DFT results

According to PBEsol ΔSCF on r2SCAN+rVV10 geometries, a surface Ti atom (bonded to 8 Si, and to F of the adsorbate; level with the adsorbate-free surface's top heavy atom) beside intact adsorbed hexafluoroacetylacetone (enol) on bare TiSi₂ (001) substrate (C54 phase) (coverage 0.64 per nm²) (remark: its lab check passed, but had no case like this; the thin slab distorts; the surface is metastable, as it has a lower form; its calibration, in a metal, may not carry over) has a core-level Ti 2p3/2 binding energy (from the Fermi level, calibrated to one measured line) of 453.86 eV.
At the r2SCAN ΔSCF on r2SCAN+rVV10 geometries level, a surface Ti atom (bonded to 5 N, and to Pt of the adsorbate; 0.2 Å above the adsorbate-free surface's top heavy atom) beside intact adsorbed Pt(MeCp)Me3 on bare TiN (100) substrate (coverage 0.86 per nm²) (remark: its lab check passed, but had no case like this; partly dissociated, with a bond stretched by over 18%; its calibration, in a metal, may not carry over) shows a core-level Ti 2p3/2 binding energy (from the Fermi level, calibrated to one measured line) of 455.44 eV.
According to r2SCAN ΔSCF on r2SCAN+rVV10 geometries, a surface Ti atom (bonded to 5 O and F; 2.8 Å below the surface's top heavy atom; one of 6 alike) of fluorinated anatase TiO2(101), with 5.2 terminal F and 5.2 bridging F per nm² (remark: its lab check passed, but had no case like this; its calibration, in a metal, may not carry over; functionals disagree widely; less sure for a transition metal in a compound) has a core-level Ti 2p3/2 binding energy (from the vacuum level, calibrated to one measured line) of 465.37 eV.
According to PBEsol ΔSCF on r2SCAN+rVV10 geometries, a Ti atom (bonded to 4 Br) of gaseous titanium tetrabromide (TiBr4) (isolated molecule) (remark: its calibration, in a metal, may not carry over; less sure for a transition metal in a compound) has a core-level Ti 2p3/2 binding energy (from the vacuum level, calibrated to one measured line) of 463.76 eV.
According to RPBE ΔSCF on r2SCAN+rVV10 geometries, a Ti atom (bonded to 4 Br, and to Ni of the surface) of intact adsorbed TiBr4 on bare NiAl (110) substrate (coverage 1.08 per nm²) (remark: its lab check passed, but had no case like this; its calibration, in a metal, may not carry over; less sure for a transition metal in a compound) has a core-level Ti 2p3/2 binding energy (from the Fermi level, calibrated to one measured line) of 454.90 eV.
At the r2SCAN ΔSCF on r2SCAN+rVV10 geometries level, a Ti atom (bonded to 4 I, and to 2 Ru and 2 Al of the surface) of intact adsorbed TiI4 on bare RuAl(110) (coverage 1.00 per nm²) (remark: its lab check passed, but had no case like this; partly dissociated, with a bond stretched by over 18%; its calibration, in a metal, may not carry over; at best metastable, as a reacted form is lower; less sure for a transition metal in a compound) shows a core-level Ti 2p3/2 binding energy (from the Fermi level, calibrated to one measured line) of 454.38 eV.
According to LAK ΔSCF on r2SCAN geometries, a Ti atom (bonded to 1 C at 1.87 Å and 5 N at 2.11 to 2.35 Å; bonded to the added C; in the electrode's outer plane against the amorphous HfO2) at C on O's site (2.1 Å into the amorphous HfO2 from the electrode's outer plane) in a stack of amorphous HfO2 and amorphous SiO2 between TiN(001) electrodes with 1.7 more O per nm² (remark: atoms' shifts narrowly missed their lab check; one small model of the interface; includes a wider rearrangement of the stack) has a core-level Ti 2p3/2 binding energy (from the Fermi level, calibrated to one measured line) of 455.13 eV and a core-level Ti 2p binding-energy shift (relative to the mean line inside the electrode without the defect) of 0.13 eV.
According to PBEsol ΔSCF on r2SCAN+rVV10 geometries, a Ti atom (in C9H21O3Ti; bonded to 3 O, and to N of the surface) of the adsorbed product of the step N-H* + Ti(OiPr)4 → N-Ti(OiPr)3* + iPrOH on β-Si3N4(0001) with 6.0 NH2 and 6.0 NH per nm² (coverage 0.67 per nm²) (remark: its lab check passed, but had no case like this; its calibration, in a metal, may not carry over; the product may have lower forms; less sure, as electrons probably drifted into a level that the hole pulls down; less sure for a transition metal in a compound) has a core-level Ti 2p3/2 binding energy (from the vacuum level of the adsorbate-free surface, calibrated to one measured line) of 460.56 eV.
According to PBEsol ΔSCF on r2SCAN geometries, a Ti atom (bonded to 3 N at 2.05 to 2.10 Å, 1 O at 2.31 Å and 1 Zr at 3.46 Å; in the electrode's outer plane that the polarization points towards) in a stack of orthorhombic Hf0.5Zr0.5O2 between TiN(111) electrodes (remark: atoms' shifts narrowly missed their lab check; one small model of the interface; the stack's own moments are left out) has a core-level Ti 2p3/2 binding energy (from the Fermi level, calibrated to one measured line) of 454.95 eV, a core-level Ti 2p binding-energy shift (relative to the mean line inside the electrode) of -0.61 eV, an initial-state part of the Ti 2p shift (relative to the mean line inside the electrode) of -0.62 eV and a final-state (screening) part of the Ti 2p shift (relative to the mean line inside the electrode) of 0.01 eV.
According to LAK ΔSCF on r2SCAN geometries, a Ti atom (bonded to 5 N at 1.98 to 2.17 Å; in the electrode's outer plane) in a stack of TiN(001)/a-SiO₂/TiN(001) stack with 1.7 extra O atoms per nm² (remark: atoms' shifts narrowly missed their lab check; one small model of the interface) has a core-level Ti 2p3/2 binding energy (from the Fermi level, calibrated to one measured line) of 455.19 eV and a core-level Ti 2p binding-energy shift (relative to the mean line inside the electrode) of 0.22 eV.
At the r2SCAN ΔSCF level, an added Ti atom (bonded to 5 O at 1.79 to 2.16 Å; 3.3 Å into the monoclinic HfO2(010) from the electrode's outer plane) at Ti on Hf's site (3.3 Å into the monoclinic HfO2(010) from the electrode's outer plane) in a stack of TiN(001)/HfO₂(010)/TiN(001) heterostructure with HfO₂ in the monoclinic phase (remark: atoms' shifts narrowly missed their lab check; one small model of the interface; the stack has a lower, rebuilt form; includes a wider rearrangement of the stack; a final state screened by an electron from the metal, up to 1 eV under the poorly screened one) shows a core-level Ti 2p3/2 binding energy (from the Fermi level, calibrated to one measured line) of 456.48 eV and a core-level Ti 2p binding-energy shift (relative to the mean line inside the electrode without the defect) of 1.39 eV.
At the PBEsol ΔSCF on r2SCAN+rVV10 geometries level, a Ti atom (bonded to 4 I, and to 2 O of the surface) of intact adsorbed TiI4 on amorphous Al2O3 with 7.2 OH per nm² (coverage 0.90 per nm²) (remark: its lab check passed, but had no case like this; one small patch, and a learned potential made the glass; the surface is metastable, as it has a lower form; partly dissociated, with a bond stretched by over 18%; its calibration, in a metal, may not carry over; a bond of the surface opens; less sure for a transition metal in a compound) shows a core-level Ti 2p3/2 binding energy (from the vacuum level of the adsorbate-free surface, calibrated to one measured line) of 461.67 eV.
According to r2SCAN ΔSCF on r2SCAN+rVV10 geometries, a Ti atom (bonded to 4 Cl, and to O of the surface) of intact adsorbed TiCl4 on a-InGaZnO₄ functionalized with OH at 6.9 groups/nm² (coverage 0.86 per nm²) (remark: its lab check passed, but had no case like this; one small patch, and a learned potential made the glass; the surface is metastable, as it has a lower form; its calibration, in a metal, may not carry over; a bond of the surface opens; less sure, as electrons probably drifted into a level that the hole pulls down; less sure for a transition metal in a compound) has a core-level Ti 2p3/2 binding energy (from the vacuum level of the adsorbate-free surface, calibrated to one measured line) of 462.43 eV.
According to RPBE ΔSCF on r2SCAN+rVV10 geometries, a Ti atom (in Cl3Ti; bonded to 3 Cl, and to 2 O and Ru of the surface) of reacted TiCl4 (split into Cl3Ti (on O and Ru) and Cl (on Ru)) on (2×2)-O/Ru(0001) (0.25 ML, hcp hollow) (coverage 0.99 per nm²) (remark: its lab check passed, but had no case like this; its calibration, in a metal, may not carry over; other products may be lower; less sure for a transition metal in a compound) has a core-level Ti 2p3/2 binding energy (from the Fermi level, calibrated to one measured line) of 455.46 eV.
At the PBEsol ΔSCF on r2SCAN+rVV10 geometries level, a Ti atom (in Cl2Ti; bonded to 2 Cl, and to 4 Ir of the surface) of the adsorbed product of the step TiCl3* → TiCl2* + Cl* (earlier: TiCl4 dissociates at its bond to Cl) on Ir(111) (clean surface) (coverage 0.98 per nm²) (remark: its lab check passed, but had no case like this; its calibration, in a metal, may not carry over; the product may have lower forms; less sure for a transition metal in a compound) shows a core-level Ti 2p3/2 binding energy (from the Fermi level, calibrated to one measured line) of 454.66 eV.
At the r2SCAN ΔSCF level, the mean line of the regular Ti atoms inside the electrode in a stack of Ti₃AlC(001)/a-HfO₂/Ti₃AlC(001) stack (remark: one small model of the interface) shows a core-level Ti 2p3/2 binding energy (from the Fermi level, calibrated to one measured line) of 454.23 eV.
At the RPBE ΔSCF on r2SCAN+rVV10 geometries level, a Ti atom (bonded to 4 N) of gaseous tetrakis(ethylmethylamido)titanium (Ti(NEtMe)4) (isolated molecule) (remark: its calibration, in a metal, may not carry over; less sure for a transition metal in a compound) shows a core-level Ti 2p3/2 binding energy (from the vacuum level, calibrated to one measured line) of 460.27 eV.
At the RPBE ΔSCF on r2SCAN+rVV10 geometries level, a Ti atom (in Cl3Ti; bonded to 3 Cl, and to 3 Rh of the surface) of the adsorbed product of the step TiCl4 → TiCl3* + Cl* on Rh(111) (clean surface) (coverage 1.01 per nm²) (remark: its lab check passed, but had no case like this; its calibration, in a metal, may not carry over; the product may have lower forms; less sure for a transition metal in a compound) shows a core-level Ti 2p3/2 binding energy (from the Fermi level, calibrated to one measured line) of 454.99 eV.